Simulation summary

We ran r²SCAN on trigonal Ti4Ir2C3 in #164 and found that its formation energy is -0.72 eV/atom.

We ran r²SCAN on rhombohedral SrCa6Zn8Os(CO3)16 in #148 and found that its formation energy is -1.88 eV/atom.

We ran r²SCAN+rVV10 on Ga3AsS3 in Cm and found that its formation energy is -0.69 eV/atom.

When rhombohedral BaPbF6 in #148 is calculated with r²SCAN, the formation energy is -2.96 eV/atom.

We ran r²SCAN on rhombohedral CuAsF6 in #148 (no spin) and found that its formation energy is -2.01 eV/atom.

We ran HSE06 on NaBaGeTaO6 in F-43m and found that its formation energy is -2.46 eV/atom.

We ran r²SCAN on Na2Li8O5 in P4/nmm and found that its formation energy is -1.85 eV/atom.

We ran r²SCAN on rhombohedral Nb5ZnC4 in #160 (no spin) and found that its formation energy is -0.57 eV/atom.

When MgZr2Ta3C6 in C2/m is calculated with r²SCAN, the formation energy is -0.64 eV/atom.

When orthorhombic MgNiIr5CdB2 in #65 is calculated with HSE06, the formation energy is -0.36 eV/atom.

When cubic Ti8C7 in #212 is calculated with r²SCAN, the formation energy is -0.99 eV/atom.

We ran r²SCAN on tetragonal YbSiAs2 in #122 and found that its formation energy is -0.66 eV/atom.

When monoclinic Hg8Cd7PdO16 in #14 (no spin) is calculated with HSE06, the formation energy is -0.63 eV/atom.

When La31SnO32Se8S16 in Cm is calculated with r²SCAN, the formation energy is -3.07 eV/atom.

When WO3 in P1 is calculated with r²SCAN, the formation energy is -1.83 eV/atom. Measurements on WO3 (yellow, P21/c) find a formation enthalpy of -840 kJ/mol (298 K).

We ran r²SCAN+rVV10 on tetragonal SrBe2P2 in #139 and found that its formation energy is -0.85 eV/atom.

When orthorhombic LaBi2Cu3O3S3 in #59 is calculated with r²SCAN, the formation energy is -1.27 eV/atom.

We ran r²SCAN on orthorhombic Fe2AlB2 in #65 and found that its formation energy is -0.32 eV/atom.

We ran r²SCAN on tetragonal Mn3FeAl4 in #123 and found that its formation energy is -0.29 eV/atom.

We ran r²SCAN+rVV10 on orthorhombic Cs2MgHg2S4 in #72 and found that its formation energy is -1.06 eV/atom.

When Ba2Cu in P63/mmc is calculated with r²SCAN+rVV10, the formation energy is 0.15 eV/atom.

We ran r²SCAN on Th2TaVN6 in P21/c and found that its formation energy is -1.55 eV/atom.

We ran r²SCAN on HfAl4C4 in P-6m2 and found that its formation energy is -0.32 eV/atom.

When monoclinic Cs3AsO in #8 is calculated with r²SCAN, the formation energy is -0.98 eV/atom.

We ran r²SCAN on rhombohedral Y2SnTe in #166 and found that its formation energy is -1.27 eV/atom.

When FeTi2O5 in Cmcm is calculated with r²SCAN, the formation energy is -2.84 eV/atom.

We ran r²SCAN+rVV10 on triclinic CsKPtTe3 in #2 and found that its formation energy is -0.83 eV/atom.

When orthorhombic PbSb in #63 is calculated with r²SCAN+rVV10, the formation energy is 0.07 eV/atom.

We ran HSEsol on orthorhombic NiV2O6 in #60 and found that its formation energy is -2.23 eV/atom.

We ran r²SCAN+rVV10 on cubic CsAt in #221 and found that its formation energy is -1.61 eV/atom.

When triclinic Al31Ge2Sb15As16 in #1 is calculated with HSEsol, the formation energy is -0.39 eV/atom.

When tetragonal NaBaAgSiO4 in #112 is calculated with r²SCAN, the formation energy is -2.36 eV/atom.